Within r²SCAN, GaRa$_2$HP$_4$O$_{14}$ (space group P$\bar{1}$) is found to have an average volume of radium atoms by Bader partitioning of 28.2 Å³, an average volume of gallium atoms by Bader partitioning of 6.7 Å³, an average volume of hydrogen atoms by Bader partitioning of 1.1 Å³, an average volume of phosphorus atoms by Bader partitioning of 2.8 Å³ and an average volume of oxygen atoms by Bader partitioning of 15.3 Å³. alpha-Cs3Sb2Cl9 (space group P-3m1) was studied in r²SCAN+rVV10, where its dE_g/dP equals -99.4 meV/GPa, its calculated bandgap volume deformation potential α$_V$ equals 1.55 eV, its calculated V(∂E$_g$^dir/∂V) equals 2.07 eV and its bulk modulus equals 15.6 GPa. Within r²SCAN+rVV10, C$_{10}$H$_{20}$N$_2$O$_8$ (space group Pc) is found to have an electron effective mass along the b axis of 3.6 m_e and an effective mass of electrons at an angle of 6° to the crystallographic c axis of 17 m_e. Ga$_2$AuPt$_9$ (space group P4/mmm) was studied in r²SCAN, where its Im ε$_{inter}$ at ħω = 3 eV equals 13 and its Im ε$_{inter}$ at ħω = 5 eV equals 5.8.